DFT results

RPBE on rescaled r²SCAN geometries run on C1 Ta1 (Fm-3m), Ar interstitial, Ar displaces one C atom and takes its lattice site, in equilibrium with Ar at 1 bar, neglecting compound formation (remark: not checked against measurements; the small cell strains the interstitial, raising its energy) finished: log10 of the argon solubility (atoms per host atom) at 100 °C = -200.7, log10 of the argon solubility (atoms per host atom) at 400 °C = -113.9, log10 of the argon solubility (atoms per host atom) at 800 °C = -73.6
r²SCAN+rVV10 on rescaled r²SCAN geometries run on Si3 Ti5 (P6_3/mcm), Ar interstitial, at 1 bar Ar, assuming no compound formation (remark: not checked against measurements) finished: log10 of the argon solubility (atoms per host atom) at 100 °C = -70.8, log10 of the argon solubility (atoms per host atom) at 400 °C = -42.6, log10 of the argon solubility (atoms per host atom) at 800 °C = -29.5
r²SCAN+rVV10 on rescaled r²SCAN geometries run on Si2 Ti1 (Fddd), Ar interstitial, Ar displaces one Si atom and takes its lattice site, in equilibrium with Ar at 1 bar, neglecting compound formation (remark: not checked against measurements; the small cell strains the interstitial, raising its energy) finished: log10 of the argon solubility (atoms per host atom) at 100 °C = -120.1, log10 of the argon solubility (atoms per host atom) at 400 °C = -69.6, log10 of the argon solubility (atoms per host atom) at 800 °C = -46.1